Sn<sub>Ge</sub> in Nb<sub>2</sub>Zr<sub>3</sub>Ge<sub>3</sub> (space group No. 193) (1/12 substitution) was studied in r2SCAN+SOC (remark: doubtful: it includes the strain energy of another functional's geometry), where its substitution energy equals 1.04 eV.
Within r2SCAN, Y substituting for Sb in rhombohedral Sb (space group R-3m) (3.12% Y) is found to have a lattice constant a of 4.344 Å, a lattice constant c of 11.53 Å, a mean distance from the doped site to its 6 nearest neighbours of 3.166 Å and a change in volume per atom of -0.560 %.
F<sub>O</sub> (site 3 of 6) in NbZnLaBaO<sub>6</sub> (space group No. 1) (1/24 substitution) was studied in HSE06 (remark: doubtful: the cells may differ in a second way, such as a distortion that only some of them made, so their differences needn't come from the stated change), where its computed widest gap near the Fermi level equals 3.255 eV and its computed gap between filled and empty levels equals 1.645 eV.
Within LDA, a (100)-oriented surface of AlIn<sub>2</sub>N<sub>3</sub> (space group No. 119) (film thickness 5.1 Å) is found to have an ionization energy of 5.26 eV.
Within rev-vdW-DF2, In2AlPAs2 (space group Pm) is found to have an onset of strong absorption (10 per μm) of 1.879 eV, a reflectance at 589 nm of 39.79 %, a refractive index at 589 nm of 4.229, an extinction coefficient at 589 nm of 0.867, a refractive index at 193 nm of 1.018 and an extinction coefficient at 193 nm of 2.432.
A (11-20)-oriented surface of CdPb<sub>3</sub>S<sub>2</sub>Se<sub>2</sub> (space group No. 166) (film thickness 6.2 Å) was studied in HSE06, where its surface energy equals 0.39 J/m².
Within HISS, Ag substituting for Sn in NiAs-type SnCu (space group P63/mmc) (1 in 16) is found to have a density of states within about 0.4 eV of the Fermi level of 0.250 states/eV per atom.
Within rev-vdW-DF2, Pt<sub>3</sub>PdK<sub>4</sub>Rb<sub>2</sub>Cs<sub>2</sub>Te<sub>8</sub> (space group No. 1) (remark: doubtful: it includes the strain energy of another functional's geometry) is found to have a formation energy of -0.75 eV per atom.
The (110) surface of La2ZnIn (space group P4/mmm) (10.6 Å film) was studied in vdW-DF2 (remark: doubtful: it includes the strain energy of another functional's geometry), where its surface energy equals 0.65 J/m².
Within PET-OMat-S (machine-learned potential), V<sub>Pt</sub><sup>0</sup> in Zn<sub>4</sub>Pt<sub>4</sub>Sr<sub>3</sub> (space group No. 121) (33-atom simulation cell, with respect to the elemental phases) is found to have a formation energy of 1.25 eV.
A neutral V-on-Au antisite (site 2 of 5) in VPd3Au12 (space group P4/mmm) (32-atom cell) was studied in r2SCAN, where its mean outward shift of the defect site's first shell of neighbours equals -0.030 Å and its largest shift of a host atom equals 0.046 Å.
Within LDA, a neutral Se-on-S antisite (site 3 of 4) in Zn2SSe (space group Pm) (32-atom cell, from the pure elements) (remark: doubtful: it includes the strain energy of another functional's geometry) is found to have a formation energy of 0.36 eV.